First-principles data

| Compound | Space group | Case | Functional | Remark | Result |
|---|---|---|---|---|---|
| Bi2Sr3BaO | I4mm | - | HSE06 with spin–orbit coupling | - | intrinsic Seebeck coefficient at 600 K 32 μV K⁻¹; intrinsic Seebeck coefficient at 900 K 13 μV K⁻¹ |
| CdTl2GeTe4 | I-42m | - | r2SCAN and r2SCAN+rVV10 | - | static dielectric constant ε0 26 |
| ScMnO3 | P21/c | - | r2SCAN+U | - | first moment of the normalized manganese partial phonon density of states 280 cm^-1; first moment of the normalized scandium partial phonon density of states 263 cm^-1; first moment of the normalized oxygen partial phonon density of states 427 cm^-1 |
| Ti7Sr2O16 | R-3 | at T = 300 K | r2SCAN | - | lattice heat conductivity 2.4 W/(m K); isotopically pure lattice thermal conductivity 2.4 W/(m K); κph with boundary scattering for 100 nm grains 2.3 W/(m K); phonon thermal diffusivity 0.81 mm²/s; constant-volume heat capacity 2.90 MJ/(m³ K); anharmonic phonon linewidth as a percentage of phonon frequency (weighted by heat capacity) 6.0 |
| CaB4O7 | Pmn21 | - | r2SCAN | signs depend on the cell's orientation | electronic part of the linear electro-optic coefficient r13 -0.41 pm/V; electronic part of the linear electro-optic coefficient r23 -0.30 pm/V; electronic part of the linear electro-optic coefficient r51 -0.41 pm/V; electronic part of the linear electro-optic coefficient r42 -0.30 pm/V; electronic part of the linear electro-optic coefficient r33 0.62 pm/V |
| Cu2ErGe2 | I4/mmm | - | r2SCAN | - | mean Er on-site force constant 90 N/m; mean Cu on-site force constant 94 N/m; mean Ge on-site force constant 167 N/m |
| Ca4P2O | I4/mmm | free holes | r2SCAN with spin–orbit coupling | - | thermopower at room temperature for a doping level of 1e+18 cm⁻³ 514 μV K⁻¹; thermopower at room temperature for a doping level of 1e+19 cm⁻³ 321 μV K⁻¹; thermopower at room temperature for a doping level of 1e+20 cm⁻³ 161 μV K⁻¹; thermopower at room temperature for a doping level of 1e+21 cm⁻³ 61 μV K⁻¹ |
| BaAl2O4 | P6322 | - | r2SCAN | - | spontaneous electric polarisation (Ps) 0.0 μC/cm2 |
| OsGe2 | C2/m | - | HSE06 with spin–orbit coupling | - | S (undoped, third-best conducting axis, 300 K) -191 μV K⁻¹; S (undoped, third-best conducting axis, 600 K) -129 μV K⁻¹; S (undoped, third-best conducting axis, 900 K) -96 μV K⁻¹ |
| Pt2CsSe3 | R-3m | free holes | r2SCAN with spin–orbit coupling | The undoped crystal's own electrons and holes change the coefficient by 10 μV/K or more up to 10¹⁹ per cm³ at 900 K, and the second set's often at heavier doping and lower temperature too. Those values, of which some even have their sign reversed, hang on the gap, and on giving electrons and holes the same relaxation time. r2SCAN usually makes a gap too narrow. HSE06 gives these bands a gap of 1.59 eV | max. power factor/τ (T = 300 K) 11 ×10¹⁰ W/(m K² s); max. power factor/τ (T = 600 K) 20 ×10¹⁰ W/(m K² s); max. power factor/τ (T = 900 K) 25 ×10¹⁰ W/(m K² s) |
| SnMgCa | P-62m | at T = 300 K | r2SCAN | - | wavenumber below which modes carry 50% of the heat in a polycrystal with 100 nm grains 59 cm^-1; wavenumber below which modes carry 90% of the heat in a polycrystal with 100 nm grains 110 cm^-1 |
| CaSeO4·2H2O | C2/c | - | HSE06 | - | ion-clamped dielectric constant 2.48; index of refraction 1.57; birefringence 0.025; below-gap reflectance 0.050; electronic polarisability 10.1 Å³ per formula unit |